DFT results

Q: What does harmonic transition-state theory on optB88-vdW//rev-vdW-DF2 give for Co(CO)3(NO)(ads) → Co(CO)2(NO)(ads) + CO(ads) on CoSi(100) (Co/Si termination, Co precoverage 20.5 nm⁻²) (A = 1.17 nm²) (remark: the same calculation in rev-vdW-DF2 missed its lab check on clean surfaces' barriers; an adsorbed state may be short-lived; it may split as it lands; may be too fast, as any rise to the separated fragments isn't counted)?
A: The log₁₀ of the forward rate constant kf (s⁻¹) at 200 °C is 12.4, the log₁₀ of the forward rate constant kf (s⁻¹) at 300 °C is 12.5 and the log₁₀ of the forward rate constant kf (s⁻¹) at 400 °C is 12.6.

Q: What does harmonic transition-state theory on optB88-vdW//rev-vdW-DF2 give for Ru(dmpd)2* → Ru(CH3C(CH)CHC(CH2)CH3)(dmpd)* + H* on Ru(0001) with 3.8 NH nm⁻² preadsorbed (1.59 nm² cell, dmpd: 2,4-dimethylpentadienyl) (remark: the same calculation in rev-vdW-DF2 missed its lab check on clean surfaces' barriers; may be too fast, as any rise to the separated fragments isn't counted)?
A: The log₁₀ of the forward rate constant kf (s⁻¹) at 200 °C is 12.6, the log₁₀ of the forward rate constant kf (s⁻¹) at 300 °C is 12.8 and the log₁₀ of the forward rate constant kf (s⁻¹) at 400 °C is 13.0.

Task: estimate the harmonic transition-state theory on r2SCAN+rVV10//rev-vdW-DF2 result for the reaction Mo((CH3)3CN)2Cl2* → Mo((CH3)3CN)2Cl* + Cl* on Mo(110) precovered with 6.8 Cl per nm² (1.75 nm² cell) (remark: the same calculation in rev-vdW-DF2 missed its lab check on clean surfaces' barriers; a ligand has nearly left the adsorbed molecule; an earlier saddle may be higher; may be too fast, as any rise to the separated fragments isn't counted).
Answer: log₁₀ of the forward rate constant kf (s⁻¹) at 200 °C 8.7, log₁₀ of the forward rate constant kf (s⁻¹) at 300 °C 9.4 and log₁₀ of the forward rate constant kf (s⁻¹) at 400 °C 9.9

Task: estimate the harmonic transition-state theory on r2SCAN+rVV10//rev-vdW-DF2 result for the reaction HfCp2N* + H* → HfCpN* + CpH* on Hf/N-terminated HfN(100) (remark: the same calculation in rev-vdW-DF2 missed its lab check on barriers; an adsorbate's ring lies on the surface, and has nearly left its metal; the saddle is only one stage's, and another may be higher; the barrier may be far too high, as the path may not begin at the reactant's lowest pose; DFT didn't follow the whole path).
Answer: common logarithm of the rate constant of the forward reaction in s⁻¹ per site, at 200 °C and unit coverages -14.8, common logarithm of the rate constant of the forward reaction in s⁻¹ per site, at 300 °C and unit coverages -9.9 and common logarithm of the rate constant of the forward reaction in s⁻¹ per site, at 400 °C and unit coverages -6.4

Task: estimate the harmonic transition-state theory on r2SCAN+rVV10//rev-vdW-DF2 result for dissociation of H from adsorbed BHOC(CF3)(CHC(CF3)(O)), leaving BOC(CF3)(CHC(CF3)(O))* with H* also adsorbed, at Ir(100) (remark: the same calculation in rev-vdW-DF2 missed its lab check on barriers; the saddle is mainly another motion than the bond's breaking).
Answer: log₁₀ of the forward rate constant kf (s⁻¹) at 200 °C 12.2, log₁₀ of the forward rate constant kf (s⁻¹) at 300 °C 12.3, log₁₀ of the forward rate constant kf (s⁻¹) at 400 °C 12.3 and log10(k_rev/s⁻¹) at 300 °C, per site at unit coverages 2.6

Task: estimate the harmonic transition-state theory on rev-vdW-DF2 result for the reaction Al(CH3)2ClF* → Al(CH3)2Cl* + F* on Al-terminated D023-ZrAl3(110) (remark: this method missed its lab check on barriers).
Answer: log₁₀ of the forward rate constant kf (s⁻¹) at 200 °C 3.2, log₁₀ of the forward rate constant kf (s⁻¹) at 300 °C 4.9, log₁₀ of the forward rate constant kf (s⁻¹) at 400 °C 6.1 and log10(k_rev/s⁻¹) at 300 °C, per site at unit coverages 6.3

Q: What does harmonic transition-state theory on r2SCAN+rVV10//rev-vdW-DF2 give for CCHCC* → CCHC* + C* on an Si-terminated (210) surface of HfSi, with the axis convention b < c < a (remark: the same calculation in rev-vdW-DF2 missed its lab check on barriers)?
A: The log₁₀ of the forward rate constant kf (s⁻¹) at 200 °C is -0.7, the log₁₀ of the forward rate constant kf (s⁻¹) at 300 °C is 1.7 and the log₁₀ of the forward rate constant kf (s⁻¹) at 400 °C is 3.4.

Q: What does harmonic transition-state theory on optB88-vdW//rev-vdW-DF2 give for AlH2Cl* → AlH2* + Cl*, Al/Cu-terminated θ-CuAl2(101) (remark: the same calculation in rev-vdW-DF2 missed its lab check on barriers)?
A: The log₁₀ of the forward rate constant kf (s⁻¹) at 200 °C is 10.9, the log₁₀ of the forward rate constant kf (s⁻¹) at 300 °C is 11.3, the log₁₀ of the forward rate constant kf (s⁻¹) at 400 °C is 11.5, the log10(k_rev/s⁻¹) at 300 °C, per site at unit coverages is 11.6 and the log10 of the reaction probability per gas-surface collision at 300 °C is 0.0.